Crystal & Space group & Case & Theory & Formation energy per atom [eV per atom] & measured \\
\hline
Co2S2BrCl & Pmm2, No. 25 & - & r2SCAN+rVV10 & -0.60 & - \\
beryllium nitride (Be3N2) & R-3m, No. 166 & - & r2SCAN meta-GGA & -1.04 & Be3N2 (Ia-3): formation enthalpy = -134.5 kcal/mol (298 K) \\
europium(III) hydroxide (Eu(OH)3) & P21/m, No. 11 & - & r2SCAN+rVV10 & -1.86 & Eu(OH)3 (P63/m): formation enthalpy = -1332 kJ/mol (298 K) \\
Ag2KF4 & I4/mmm, No. 139 & - & r2SCAN meta-GGA & -1.73 & - \\
Mn2GeO6 & P21/c & - & r2SCAN meta-GGA & -1.94 & - \\
LaCuSb2 & P4/nmm & no spin & r2SCAN meta-GGA & -0.83 & - \\
SrSbAs & Cmcm, No. 63 & - & r2SCAN+rVV10 & -0.88 & - \\
ZnSrSbH & P63mc, No. 186 & - & HSE06 hybrid DFT & -0.69 & - \\
molybdenum mononitride (MoN) & R-3m, No. 166 & - & r2SCAN meta-GGA & -0.46 & MoN (phase not stated): formation enthalpy = -17 kcal/mol \\
AcTlS4 & P4/nbm, No. 125 & - & r2SCAN meta-GGA & -1.15 & - \\
LaRb3Sb2 & Ibam, No. 72 & - & r2SCAN+rVV10 & -0.78 & - \\
AsN3S12Cl4 & Cm & - & r2SCAN+D4 & -0.03 & - \\
2H-Ni7La2 & - & - & r2SCAN meta-GGA & -0.26 & formation enthalpy = -216 kJ/mol \\
Al2MoWTi4 & P4/mmm, No. 123 & - & r2SCAN meta-GGA & -0.31 & - \\
CuPtPdMg & F-43m, No. 216 & - & r2SCAN meta-GGA & -0.52 & - \\
LuIr3B & Pm-3m & - & DFT (PBE) & -0.65 & - \\